Formula & Case & Functional & Remark & Result \\
\hline
antiparallel bilayer of H-WTe2 on HfS2 midway between AbC AcA and AbC BaB stacking & stacking sequence read from the bottom up, capital letters denote anions, lattice-matched by strain & HSE06-D3(BJ) on r²SCAN+rVV10 geometries & not checked against measurements; rough, as the gap is nearly or fully closed & electrostatic potential of the top vacuum region relative to the bottom one 35.1 mV \\
hydroxylated α-cristobalite SiO2(101) (single silanols, 4.9 OH/nm²) & band of the bend of OH bonded to Si (mixed with the Si-O stretch of OH bonded to Si; motion of the slab's own bonds; the higher in wavenumber of 2 such; 2 modes per cell) at the reacting site before the step O-SiMe3* + Sn(NMe2)4 → O-Sn(NMe2)3* + SiMe3(NMe2) (earlier: SiMe3(NMe2) binds at O-H and loses NMe2 as HNMe2), computational cell 1.6 nm² in area & r²SCAN+rVV10 & such values missed their lab check in r2SCAN+rVV10 & lowest harmonic frequency in the band 973 cm^-1; highest harmonic normal-mode frequency within the band 980 cm^-1 \\
diffusion of the pair of substitutional P and a vacancy on Al sites along the Σ5 (310)[001] symmetric tilt grain boundary in θ-CuAl2 & - & DFT-r2SCAN & not checked against measurements & segregation energy relative to the same defect in bulk CuAl2 (negative = favourable) -1.39 eV \\
Se-substitutional In in freestanding ML 1T-PtSe2 & - & r²SCAN+rVV10 & an unsure charge correction; such values missed their lab check & trap level Et − Ev (-1/-2) 2.19 eV; trap depth Ec − Et (-1/-2) -0.62 eV; vacuum-referenced (-1/-2) charge transition level -3.76 eV \\